Crystal	Symmetry	System	Method	Remark	Surface energy per unit area [J/m^2]
CaHfV2O8	I-4m2	(100) surface, 7.0 Å film	DFT (PBEsol)	-	0.46
Mg3Rh2NiIn3	P-62m	(10-10) slab, film 19.6 angstroms in thickness	HSE06 hybrid DFT	doubtful: it includes the strain energy of another functional's geometry	1.30